DFT results

crystal & symmetry & system & functional & work function [eV] \\
\hline
(31-1)-oriented monoclinic Sc2Rh2Ga3 surface & C2/m & outermost layer Rh, subsurface Sc & r2SCAN meta-GGA & 3.9 \\